Simulation summary

According to LAK on r2SCAN geometries, an O atom (bonded to 3 In and 1 Zn; 3.59 Å from the defect) at an O vacancy (charge +2; the missing O was bonded to 1 In, 1 Ga and 2 Zn; nearest metals In at 2.2 Å, Zn at 2.3 Å, Ga at 2.5 Å, Zn at 2.6 Å and In at 3.6 Å) in amorphous In-Ga-Zn oxide (In:Ga:Zn = 3:2:1) (remark: such values missed their lab check; a learned potential made the glass; includes a lasting rearrangement of the glass) has a quadrupole coupling C_Q of ¹⁷O of 2.45 MHz.